DFT results

| Formula | Symmetry | Case | Method | Theoretical energy band gap [eV] | experimental value |
|---|---|---|---|---|---|
| zinc-blende CdSe | F-43m | - | HSE06@PBE | 1.34 | band gap 1.7 eV (sphalerite, 300 K, direct) |
| orthorhombic Rb2PdO2 (0 1 0) | Cmc21 | 11.2 Å thin film | HSE06 | 1.14 | - |
| α-Mg2C3 | - | - | HSE06 | 2.44 | - |
| monoclinic Fe4Pd3Ni (0 1 0) | C2/m | 6.8 Å thin film | HSE06 | 0.00 | - |
| hexagonal CaMg3Cu3 (0001) | P63/m | 10.6 Å thin film | PBEsol | 0.00 | - |
| monoclinic TiMo2Si2Ge4 | C2 | - | r²SCAN-L | 0.00 | - |
| tetragonal Hf4CN | I41md | - | vdW-DF2 | 0.00 | - |
| Ba3ZnN2O | P4/mmm | (110) surface, 8.6 Å film | r²SCAN+SOC | 0.78 | - |
| cubic ScAgZn2 (1 1 0) | Fm-3m | 18.0 Å thin film | OFR2 | 0.00 | - |
| monoclinic CaMg2Hg3O6 | C2/m | - | HSE06 | 3.48 | - |
| tetragonal Y4RuNi3 (1 1 0) | P4/mmm | 7.1 Å thin film | HSE06 | 0.00 | - |
| monoclinic Ba3La3AsP2Se3 | Cm | - | rev-vdW-DF2 | 0.80 | - |
| hexagonal BaGeAs (11-20) | P-6m2 | 9.2 Å thin film | HSE06 | 0.00 | - |
| orthorhombic La2HfZrPt2 (0 0 1) | Ibam | 7.0 Å thin film | HISS | 0.00 | - |
| Zr6VGa2 | P-62m | - | HSE06 | 0.00 | - |
| rhombohedral AlB4P3Sb2 | R3m | - | HSE12s | 0.78 | - |
| tetragonal WPt3Cu2 (1 1 0) | P4/mmm | 7.8 Å thin film | r2SCAN | 0.00 | - |
| PdNiSn4 | P21/c | (001) surface, 10.2 Å film | r2SCAN | 0.00 | - |
| ordered CoGa0.5Al0.5 | - | (110)-oriented film, ca. 8 Å thick, outermost aluminum exchanged for manganese | HSEsol | 0.00 | - |
| Mg2Sc3Pd4 | - | (0001)-oriented film, ≈9-Å-thick layer with the outermost Sc substituted by Zr, indices in the ordered crystal's lattice basis | SOGGA | 0.00 | - |
| monoclinic Sb6Se4Te5 | C2/m | - | HSE06+D3(BJ) | 0.15 | - |
| CaCuSn | P4/nmm | - | PBEsol | 0.00 | - |
| Rh2In2Sn | P-3m1 | (10-10) surface, 7.7 Å film | HISS+SOC | 0.00 | - |
| ScPtCu | I4mm | (110) surface, 9.5 Å film | PBEsol | 0.00 | - |